I-42d MgSiAs2(110) on I-42d AgGaS2(110), fit 2 was studied in r²SCAN+rVV10, where its work of separation equals 0.82 J/m², its shortest distance across equals 2.22 Å and its interface dipole equals -0.27 eV.

Within r²SCAN+rVV10, trigonal Si3N4(10-10)/Ta(110) (remark: an idealized interface; this method failed its lab check) is found to have an inverse interface capacitance with relaxed ions of -0.2 m²/F and an added equivalent oxide thickness with relaxed ions of -0.1 Å.

Within r²SCAN+rVV10, TiN(001) on ZrO2(111) (baddeleyite structure) (remark: this method failed a lab check: a work of adhesion's change between two substrates) is found to have a work of separation of 0.85 J/m², a work of adhesion (at most twice the metal's surface energy) of 0.85 J/m² and a contact angle of 121 degrees.

the KNbO3/AgNbO3 heterojunction (substrate: GdScO3(001)) was studied in a dielectric-dependent hybrid + spin-orbit coupling (remark: this method failed a lab check: barrier for electrons), where its electron barrier from the first layer into the second equals 0.053 eV.

SrSe(100) grown on Zn2SnO4(001) [spinel (100)] was studied in r²SCAN+rVV10 with HSE06 band edges, where its valence offset (film less substrate) equals 1.66 eV and its conduction offset (film less substrate) equals 1.78 eV.

the Al0.3125Ga0.6875P/AlAs0.4375P0.5625 heterojunction (substrate: AlP(001)) was studied in HSE06 + spin-orbit coupling, where its electron barrier from the first layer into the second equals -0.349 eV, its hole barrier from the first layer into the second equals 0.073 eV, its theoretical first layer's gap equals 2.195 eV and its theoretical second layer's gap equals 1.919 eV.

FePt(001) deposited on monoclinic Ga2O3(100) was studied in r²SCAN+rVV10 with HSE06 band edges (remark: this method failed a lab check: a barrier's change between two metals on one substrate), where its electron barrier equals 0.03 eV and its hole barrier equals 4.13 eV.

Within r²SCAN, Zr3In on CdSe(0001) is found to have an interface energy of -0.57 J/m².